First-principles data

1. MnNb5 (space group Cmmm): MACE-MPA-0 (machine-learned potential) (remark: without LO-TO splitting) highest-frequency Γ mode without LO–TO splitting 244 cm-1
2. AlAuSeS (space group Pma2): HSE06+D3 average volume per atom 24.3 A^3/atom
3. Sc2Cu3In2 (space group R-3m): hybrid DFT (HSE06) formation energy per atom -0.21 eV atom⁻¹
4. WInO4 (space group P21/c), -2.4% uniaxial strain along [100]: DFT (r2SCAN) calculated energy gap 0.00 eV
5. PdCo4Ni (space group P2/m): DFT (r2SCAN) average volume per atom 11.5 A^3/atom
6. GaAl2InP3As (space group Amm2): hybrid DFT (HSE06) average distance between Al and its 4 nearest neighbours 2.403 Å
7. ZnCuY2P2O2 (space group P-4m2): hybrid DFT (HSE06) calculated energy gap 0.00 eV
8. Sc2Se2Te (space group Immm): hybrid DFT (HSE06) lowest zone-center optical phonon frequency (negative if imaginary) 48.98 cm-1
9. PdSrP (space group P63/mmc): hybrid DFT (HSE06) formation energy per atom -1.11 eV atom⁻¹
10. calcium fluorotitanate (space group Fm-3m): PBE0-1/3 calculated direct band gap 8.886 eV
11. WMoSc2Mg2O8 (space group C2/m), under 5 GPa: r2SCAN+D3(BJ)-ATM (remark: not the ground state) average volume per atom 11.2 A^3/atom
12. Al3Ga2InSb6 (space group Pmm2): DFT (LDA) formation energy per atom -0.16 eV atom⁻¹